Simulation summary

With r2SCAN, we obtain for vacancy-mediated rhodium self-diffusion in Rh (path: a nearest-neighbour hop) (remark: the same calculation in PBEsol missed its lab check) a lowest principal value of the elastic dipole difference, saddle point minus orientation-averaged ground state (positive = expansive) of -0.4 eV, a ΔP2 (ΔP1 ≤ ΔP2 ≤ ΔP3), principal values of the saddle-point elastic dipole minus the orientation-averaged ground-state dipole, positive = expansive of 2.6 eV and a maximum eigenvalue of the elastic dipole difference P_saddle − ⟨Pgs⟩, with ⟨ ⟩ the average over orientations (positive = expansive) of 13.7 eV.
With PBEsol + non-self-consistent spin-orbit coupling on rescaled r2SCAN geometries, we obtain for an isolated 1.05 nm thick (110) slab of RuAl (Pm-3m, cubic) (number of atomic layers N = 5) (remark: functionals differ widely on its moments) a DOS at EF of 0.977 states/(eV atom).
Calculations on the gas-phase dissociation In(O)Me⁺ → InMe⁺ + O with ωB97M-V//ωB97X-D3(BJ) (remark: not checked against measurements) yield a dissociation energy at 0 K of 2.30 eV.
With rev-vdW-DF2//r2SCAN+rVV10, we obtain for the etch step (*O)3Si(OH) + HF(g) + MeOH(g) → (*O)3SiF + CH3OH(g) + H2O(g) (HF replacing OH, with MeOH as the proton's relay) on OH-terminated a-SiO2, 4.1 OH/nm² (Si site with initial Si–O bond lengths of 1.59, 1.61, 1.64 and 1.65 Å, cell area 1.45 nm²) (remark: not checked against measurements; a better way to the gas may need less; one patch of a glass that a learned potential made; one site of one small amorphous model; the surface is metastable, as it has a lower form) an energy to desorb both gaseous products of 0.78 eV.
With r2SCAN with semicore states, we obtain for an O atom (bonded to 1 In, 1 Ga and 1 Zn at 1.86 to 2.06 Å) in amorphous InGaZnO4 (cooled at 270 K/ps) (defect-free, quenched sample 2) (remark: such values missed their lab check; a learned potential made the glass) a ¹⁷O QCC (C_Q) of 3.82 MHz.
With PBEsol, we obtain for perovskite SrTiO3 with 3 Ba for Sr in 4 formula units (lowest arrangement found, (111) film at 0% biaxial strain, space group Pm, pseudocubic axes a ≤ b ≤ c) (remark: not checked against measurements; for one orientation of the dopants) a lattice parameter a of 3.956 angstrom, a b of 3.970 angstrom, a c of 3.970 angstrom, a volume per formula unit of 62.34 Å³, a mean angle subtended at a shared anion by adjacent octahedral cations of 173.1 ° and a largest departure of a unit-cell angle from 90° of 0.1 °.
Calculations on a 4-atom Au cluster on Ru(0001), with a full layer of H in fcc hollows (lowest form found, unreacted with the surface) with RPBE (remark: the same calculation in r2SCAN+rVV10 missed its lab check) yield an excess energy per atom relative to the bulk metal of 0.61 eV and a per-atom atomisation energy of the adsorbed cluster into gas-phase atoms, leaving the clean slab of 1.84 eV.
With HSE06, we obtain for a palladium dopant on a gallium site in GaN (net spin moment: 2 μB for charge +1, 3 μB for charge 0) (remark: from an extrapolated curve; such barriers missed their lab check, and real ones can be far lower) a classical hole-capture energy barrier from the crossing of the configuration-coordinate curves, initial charge 0 of 0.01 eV.
Calculations on the reaction O-H* + MoO2Cl2 → O-MoO2Cl* + HCl at a full inhibitor layer of 3-hexyne (bound by hexyne + H* → C6H11*; 2.5 per nm²) on amorphous HfO2 with 6.7 OH per nm² (1.19 nm² cell, gas at 10 Pa) with transition-state theory on r2SCAN+rVV10 (remark: not checked against measurements; an unconfirmed saddle; one patch of a glass that a learned potential made; with estimated vibrations) yield an Arrhenius activation energy at 400 °C, relative to the adsorbed state of 0.56 eV, a log10 of the pre-exponential factor for the reaction from the adsorbed state in s⁻¹ at 400 °C of 11.8, a log10 k_fwd (k_fwd in s⁻¹, adsorbed reactant) at 400 °C of 7.6 and a decadic logarithm of the reaction probability per incident molecule at 400 °C of -6.6.
With r2SCAN+rVV10//rev-vdW-DF2, we obtain for the (100) facet of δ-Ni2Si (b < a < c setting), Ni-terminated, with adsorbed SiH3 (cell cross-section 1.05 nm^2) (remark: not checked against measurements) a mean energy of formation per adsorbate from SiH4(g) and H2(g) at 7.6 per nm² of -0.94 eV.
With ωB97M-V//ωB97X-D3(BJ), we obtain for the gas-phase dissociative electron attachment e⁻ + 1,4-C6H4(NH2)2 → C6H7N2⁻ (SMILES [NH]c1ccc(N)cc1) + H (parent molecule: 1,4-diaminobenzene) (remark: not checked against measurements) a minimum energy thermochemically required for the reaction at 0 K of 2.49 eV.
Calculations on Cd (single atom) / free-standing pristine 1L 1T-HfSe2 with HSE06+rVV10 on r2SCAN+rVV10 geometries (remark: the same calculation in r2SCAN+rVV10 missed its lab check) yield a binding energy at the most stable site, relative to the free atom (positive = bound) of 0.26 eV.